Computed values

With DFT-PBE, we obtain for Sc2PCl3 in P4/mmm, no. 123 (lattice fixed to that of Sc2PBr3) an elastic constant C33 of 97.48 GPa, an elastic constant C44 of 17.18 GPa, a Poisson's ratio (Hill average) of 0.193, a longitudinal speed of sound in a polycrystal of 5.476 km/s, a transverse speed of sound in a polycrystal of 3.378 km/s and an elastic Debye temperature of 376.1 K.